## Al1 Li1 Se4 Zn2 (No. 82)
HSE06 results
calculated direct gap Eg,dir: 3.061 eV
direction-averaged hole mass mh (harmonic mean): 0.428 m0